First-principles data

DFT-HSE06 run on HfSiO4 (I41/amd), Si on Hf's site next to Ti on Hf's site, charge +1, spin 1/2, about C1 symmetry, nucleus: Si with 4 O at 1.56 to 1.68 Å, 1.68 Å from the atom with the most spin (remark: the isotropic part lacks core polarization) finished: principal ²⁹Si hyperfine value (smallest in size) = 25.5 MHz, principal ²⁹Si hyperfine value (middle in size) = 27.4 MHz, principal ²⁹Si hyperfine value (largest in size) = 28.3 MHz
DFT-HSE06 run on Si, substitutional As adjacent to substitutional S, charge 0, spin 1/2, about Cs symmetry, nucleus: Si with 4 Si at 2.36 to 2.37 Å, 5.88 Å from the atom with the most spin, mean of 2 alike (remark: the cell is far too small for this state; the isotropic part lacks core polarization) finished: principal ²⁹Si hyperfine value (smallest in size) = -19.7 MHz, principal ²⁹Si hyperfine value (middle in size) = -19.9 MHz, principal ²⁹Si hyperfine value (largest in size) = -21.2 MHz
DFT-HSE06 run on 4H-SiC, Cl at the C position adjacent to Si on the C site, 4H polytype, charge +2, spin 1/2, on the hexagonal site of C and the quasi-cubic site of C, about Cs symmetry, nucleus: Si with 4 Si at 2.13 to 2.17 Å, part of the defect, 3.41 Å from the atom with the most spin (remark: the isotropic part lacks core polarization) finished: principal ²⁹Si hyperfine value (smallest in size) = 0.85 MHz, principal ²⁹Si hyperfine value (middle in size) = 1.23 MHz, principal ²⁹Si hyperfine value (largest in size) = 1.40 MHz